fcc Cu(111) / fcc Rh(111) interface, listed from the bottom up, coherent, strained by up to 3.1%, close-packed rows parallel by r2SCAN meta-GGA (remark: an idealized interface) => Q_Bader/A of the lower Cu 1.5 e/nm², net charge per unit area of the top Rh from Bader analysis -1.5 e/nm²
fcc Cu(111) / 7 atomic planes of N-terminated WC-type TaN(0001) / fcc Cu(111) junction, bottom-up layer order, 4:3:4 surface meshes in the common cell, largest strain 0.4%, in-plane misorientation of close-packed rows 30° between layers 1 and 2 and 30° between layers 2 and 3, twinned electrodes by r2SCAN meta-GGA (remark: an idealized interface) => Q_Bader/A of the lower Cu 5.6 e/nm², σ_Bader(TaN) -11.2 e/nm², net charge per unit area of the top Cu from Bader analysis 5.6 e/nm²
the fcc Cu(111) / about 10 Å of melt-quenched Ta2N / fcc Cu(111) junction, the lowest in energy of 3 small samples, listed from the bottom up, close-packed rows parallel, the two leads twinned by r2SCAN meta-GGA (remark: a learned potential made the glass) => Q_Bader/A of the lower Cu -3.4 e/nm², σ_Bader(Ta₂N) 6.7 e/nm², net charge per unit area of the top Cu from Bader analysis -3.3 e/nm²